When a (010) film of RuPdO4 (~10 Å slab cut parallel to {110} of the tetragonal parent structure, with N occupying the outermost O sites) is calculated with r2SCAN, the work function φ is 5.79 eV.
When the (010) surface of W2Si [Fddd] (4.2 Å film) is calculated with HISS, the work function φ is 4.26 eV.
We ran HSE06 on ScAlGe(100) [P4/nmm] (11.6 Å thick) and found that its work function φ is 3.90 eV.
We ran EV93 on Ti8Ir2Ga(110) [C2/m] (8.2 Å thick) and found that its work function φ is 3.03 eV.
We ran HSE06 on a (100) film of YZnSn2 (thickness ~9 Å, Si replacing the outermost Sn atoms) and found that its work function φ is 3.86 eV.
We ran HSE06 on the (010) surface of V3B4 [Immm] (7.5 Å film) and found that its work function φ is 4.64 eV.
When a (100) film of Ba3Sr2Pt (around 9 Å in thickness, indices relative to the ordered structure's axes, outermost Ba exchanged for La) is calculated with PBEsol, the work function φ is 2.82 eV.
We ran HSE06 on the (101) surface of Zr2Co2Cu [P4/mbm] (12.2 Å film) and found that its work function φ is 3.45 eV.
We ran TM on the (110) surface of Sc2RuIr [Fm-3m] (9.0 Å film) and found that its work function φ is 4.24 eV.
When LiMoOsAl(110) [F-43m] (10.6 Å thick) is calculated with PBEsol, the work function φ is 4.18 eV.
We ran optB88-vdW on Zr6RuIn(10-10) [R-3] (7.0 Å thick) and found that its work function φ is 3.90 eV.
When Sc2TiZn6(10-10) [P6/mmm] (12.8 Å thick) is calculated with HSE06, the work function φ is 4.25 eV.
When Nb2Si(101) [I4/mcm] (3.9 Å thick) is calculated with r2SCAN+SOC, the work function φ is 4.01 eV.
We ran HISS on NbIr8(110) [I4/mmm] (11.6 Å thick) and found that its work function φ is 5.26 eV.
We ran LDA on CaScTaIr2(100) [I-4m2] (4.3 Å thick) and found that its work function φ is 3.55 eV.
When Hf2Nb2Zn(101) [I4/mmm] (9.8 Å thick) is calculated with r2SCAN, the work function φ is 3.39 eV.
We ran HSE06 on NbFeNiGa(100) [I-4m2] (5.8 Å thick) and found that its work function φ is 4.16 eV.
We ran PBEsol on SrScAs(100) [P4/nmm] (10.6 Å thick) and found that its work function φ is 3.21 eV.
When Pd4Ag(001) [Immm] (6.9 Å thick) is calculated with N12, the work function φ is 4.67 eV.
We ran r2SCAN on Zr2CrN3(010) [Immm] (4.5 Å thick) (remark: doubtful) and found that its work function φ is 2.62 eV.
When ZrNiSi(001) [I4/mmm] (12.9 Å thick) is calculated with r2SCAN+rVV10, the work function φ is 3.02 eV.
When WPt4(110) [I4/m] (4.4 Å thick) is calculated with optB86b-vdW, the work function φ is 5.51 eV.
We ran r2SCAN+rVV10 on WAlO4(010) [Cmmm] (13.3 Å thick) and found that its work function φ is 5.21 eV.
When the (001) surface of Sc4In2O [I4/mmm] (22.6 Å film) is calculated with PBEsol, the work function φ is 3.61 eV.